Calculated properties

1. Au [Fm-3m], Mg on Au's site at the coherent twin boundary on (111): r2SCAN (VASP) (remark: this method missed its lab check) change in fault energy per 1% of sites, estimated for a dilute random solid solution -0.5 mJ/m²